First-principles data

Task: estimate the r²SCAN+rVV10 result for trigonal Ba6N3HBr2 (P-3m1).
Answer: electron effective mass m_n* (density of states) 1.5 m₀, N_c at room temperature 4.8e+19 per cm³, energy distance from the lowest conduction band to the next 0.01 eV, hole eff. mass 2.1 m₀, hole DOS mass m_dh 5.0 m₀ and VB effective density of states at room temperature 2.8e+20 per cm³